Calculated properties

Formula; Symmetry; Case; Method; Remark; Result; lab value
MgV2O6; C2/m; (110) surface, 13.0 Å film; CHGNet 0.3.0 (machine-learned potential); -; surface energy σ 0.36 J m-2; -
NiFe; -; (001) surface slab, thickness ≈ 9 Å, indexed as {110} in the underlying cubic cell; DFT (LDA); -; work function Φ 4.63 eV; -
MgRuO3; R3c; -; DFT-PBE; -; cell volume per atom 10.6 Å³/atom; -
Y3TiCd5Si6; No. 157; -; DFT (r2SCAN); doubtful: it includes the strain energy of another functional's geometry; formation enthalpy -0.30 eV per atom; -
fcc copper(111) surface; -; 22.7 Å thick; PBE+D3; doubtful: it includes the strain energy of another functional's geometry; surface energy σ 2.17 J m-2; Cu (Fm-3m): mean surface energy = 1.65 J/m²
3R-molybdenum disulfide; No. 160; 2D sheet, 2 monolayers; HSE06@PBE; doubtful: the step to a band edge, which was taken from another method's bands, may not hold here; calculated Eg 1.79 eV; -
L11 PtAg; R-3m; (11-20) surface, 8.3 Å film; DFT-PBE; doubtful: it includes the strain energy of another functional's geometry; surface energy σ 1.66 J m-2; -
InGaTe2; No. 186; 2D sheet, 3 monolayers; PBE+D3(BJ); -; cleavage energy 0.31 J m-2; -
NbCoPb; No. 216; -; DFT-PBE; -; min. optical phonon freq. at Γ (imag. as negative) 175.3 cm-1; -
cubic cadmium selenide; No. 216; -; DFT-PBEsol; -; bulk modulus 53 GPa; CdSe (P63mc): bulk modulus = 53 GPa
GeSiO4; Cmmm; Ag substituting for Si, 1 in 4; DFT-PBE; doubtful: the moment doesn't fit the electron count, so bands are partly filled on this k-mesh; "calculated maximum bandgap in the neighbourhood of the Fermi energy 1.075 eV; calculated energy of the lowest unoccupied state relative to the highest occupied state 0.000 eV"; -
MoO3-II; P21/m; N substituting for O (2-fold site), 8.33% N; rev-vdW-DF2; -; "total spin moment ms of the cell 1 Bohr magnetons; largest atomic spin magnetic moment 0.509 Bohr magnetons"; -